Calculated properties

Crystal	Symmetry	System	Theory	Remark	Result
CeMo₂CSi₂	P4/mmm, tetragonal	Al substituting for Si, 1 in every 8 substituted	DFT-PBEsol	-	average DOS within approximately ±0.4 eV of the Fermi level 1.267 states/eV per atom
ZnIn₂SSe₃	P1, triclinic	I substituting for Se (site 2 of 3), 1 in every 15 substituted	DFT (r2SCAN)	-	ΔE_sub 1.46 eV
Y₄AuAl₃(110) surface	P4/mmm, tetragonal	7.6 Å thick film	DFT (r2SCAN)	-	surface energy 1.16 J m⁻²
YZnNiGe₂(100) surface	I4̄m2, tetragonal	4.0 Å thick film	SevenNet-l3i5 (machine-learned potential)	-	surface energy 0.96 J m⁻²
UMoB₄	Cmmm, orthorhombic	-	DFT (r2SCAN)	doubtful	formation energy per atom -0.58 eV atom⁻¹
Ti₂SiF₂	P3̄m1, trigonal	-	rMS-RPBEl	-	theoretical Eg 0.00 eV
ScHfPt	Pnma	Fe substituting for Pt, 1 in 8	DFT-PBEsol	-	ΔE_sub 2.23 eV
As2SeSBr2	Pm	-	rVV10	-	energy of mixing ΔE_mix (reference states: AsSBr and AsSeBr, both in space group P21/m) 2.021 meV atom⁻¹
CoCu₅Al(100) surface	I4mm, tetragonal	6.5 Å thick film	hybrid DFT (HSE06)	doubtful: it includes the strain energy of another functional's geometry	surface energy 1.41 J m⁻²
Nb₃AsSe₃	P6₃/m, hexagonal	-	DFT (r2SCAN)	-	average DOS within approximately ±0.4 eV of the Fermi level 0.435 states/eV per atom
Cu2ZrS3	C2/m	-	DFT-PBEsol	-	theoretical Eg 0.43 eV
Mn₄FeNi₅(110) surface	P4/mmm, tetragonal	7.7 Å thick film	DFT (r2SCAN)	-	mean nearest-neighbor separation 2.440 angstrom; film thickness t from the outermost nuclear positions 6.253 angstrom; minimum atomic pair distance r_min 2.373 angstrom
Sc₃NbO	R3̄m, rhombohedral	-	BEEF-vdW	-	average DOS within approximately ±0.4 eV of the Fermi level 1.106 states/eV per atom
Cu₂HfS₂Se	P1̄, triclinic	Br substituting for Se, 1 in every 4 substituted	hybrid DFT (HSE06)	-	theoretical largest energy gap near the Fermi level 1.730 eV; theoretical gap between the highest occupied and lowest unoccupied levels 0.000 eV
RhClI₂	C2/m, monoclinic	-	PET-MAD-S 1.6+D3(BJ) (machine-learned potential)	-	formation energy per atom -0.72 eV atom⁻¹
X1-Lu₂SiO₅	-	Hf substituting for Lu (site 2 of 2), 1 in every 8 substituted	LMBJ	-	cell spin magnetic moment 1 μB
Sr₂NiCu₃Si₂(112̄0) surface	P3m1, trigonal	4.1 Å thick film	HSE03	-	vacuum work function 3.21 eV
YFe₄Sn₆	-	thin film exposing the (001) face, ~9 Å thick, indexed on the ordered crystal's axes	HISS	-	average DOS within approximately ±0.2 eV of the Fermi level 0.235 states/eV per atom; spin polarization near the Fermi level 11.45 %; maximum local spin moment 2.970 μB
Sr₄ZnIn₃(110) surface	P4/mmm, tetragonal	13.9 Å thick film	hybrid DFT (HSE06)	-	theoretical Eg 0.00 eV
CaPt₂ZnSi	P4/nmm, tetragonal	neutral Zn vacancy defect, supercell of 30 atoms	HSE12s	-	average DOS within approximately ±0.4 eV of the Fermi level 0.376 states/eV per atom
BaCa₂LaNi	P4/mmm, tetragonal	neutral Ni vacancy defect, 30-atom supercell, referenced to the pure elements	BLYP	doubtful: it includes the strain energy of another functional's geometry	defect formation energy 0.87 eV
FrLiMgTe₂(100) surface	I4̄m2, tetragonal	13.9 Å thick film	DFT (r2SCAN)	-	surface energy 0.43 J m⁻²
Cd₄Zn₂S₅Te	P3m1, trigonal	Ga substituting for Zn (next to 4 S), 1 in every 6 substituted	DFT-PBEsol	-	theoretical gap between the highest occupied and lowest unoccupied levels 0.000 eV
YTaCo₄B₄	P4/mmm, tetragonal	neutral Y-on-Co antisite defect, supercell of 40 atoms	HSE12s	-	average DOS within approximately ±0.4 eV of the Fermi level 0.320 states/eV per atom
SrIr₂Si₂	P4/nmm, tetragonal	-	DFT-PBEsol	-	theoretical Eg 0.00 eV
ZrSnPtS₆	P3m1, trigonal	-	r²SCAN+D3(BJ)-ATM	-	theoretical largest energy gap near the Fermi level 0.862 eV; theoretical gap between the highest occupied and lowest unoccupied levels 0.862 eV
MgGa₅	R32, rhombohedral	neutral Ga-on-Mg antisite defect, Ga-rich limit, 24-atom supercell	DFT (r2SCAN)	-	defect formation energy 0.97 eV
ordered Mg₂.₅Zn₀.₅Ga	P6₃/mmc, hexagonal	Li substituting for Mg (4-fold site), 1 in every 30 substituted	PET-MAD-S 1.6 (machine-learned potential)	-	ΔE_sub -0.29 eV
Rb₂WClBr₅	I4mm, tetragonal	neutral W vacancy defect, supercell of 36 atoms	DFT (r2SCAN)	doubtful: a missing or small moment may come from starting with too little spin, or none	average DOS within approximately ±0.4 eV of the Fermi level 0.616 states/eV per atom
CaAg₂Ga(100) surface	Pnma, orthorhombic	7.7 Å thick film	DFT-PBEsol	doubtful	average DOS within approximately ±0.2 eV of the Fermi level 0.463 states/eV per atom
CuRuBr₆	C2/m, monoclinic	-	r²SCAN+D3(BJ)	-	length of lattice vector a 6.580 angstrom; b-axis lattice constant 10.91 angstrom; unit cell dimension c 6.599 angstrom; density 4.927 g cm⁻³; mean nearest-neighbor separation 2.419 angstrom; β (conventional cell) 113.6 deg
HfNiSi₃	Cmmm, orthorhombic	-	DFT (r2SCAN)	-	average DOS within approximately ±0.2 eV of the Fermi level 0.189 states/eV per atom